Calculated properties

N_O+H near the a-SiO₂/a-InGaZnO₄ interface (model 2), 3.5 Å into the a-InGaZnO₄ from interface 2; DFT-HSE06 (remark: one site in one model; includes a wider rearrangement of the stack; not checked against measurements); DFT reaction energy of passivation against H₂ molecules, E_F at mid-gap in amorphous InGaZnO₄ (negative values exothermic) -1.92 eV
polar o-HfO₂ co-doped on the cation sublattice with Sc (6.25%) and P (6.25%), zero external stress, single Hf₂₈Sc₂P₂O₆₄ SQS cell, lowest-lying free (unconstrained) switching path found, 32-f.u. cell; DFT-r2SCAN (remark: not checked against measurements; the path passes a structure below both polar states; its saddle is one of uniform reversal); polarization reversal barrier 25.9 meV per formula unit
fluorine-terminated m-HfO₂(001) with a bridging F density of 7.6 nm⁻², O atom (bonded to C) of intact adsorbed CO, adsorbed at a surface density of 0.95 × 10¹⁴ per cm²; r²SCAN ΔSCF on r²SCAN+rVV10 geometries (remark: its lab check passed, but had no case like this; one of several forms of this termination; the surface is metastable, as it has a lower form; less sure, as electrons probably drifted into a level that the hole pulls down); E_B(O 1s) (adsorbate-free surface E_vac = 0, calibrated to one experimental line) 541.51 eV; O 1s core-level shift with respect to the substrate line 5.08 eV; ΔBE_final(O 1s) vs. substrate peak 1.75 eV
rutile TiO2 (P42/mnm), vacancy of Ti, net spin 1 μB at charge -3 and 0 μB at charge -4; HISS (remark: one charge is never the lowest (negative U); depends on the cell's size; the host itself traps this carrier about as well; this method missed its lab check); (3-/4-) charge transition level above the VBM 0.90 eV; (3-/4-) charge transition level below the CBM 3.26 eV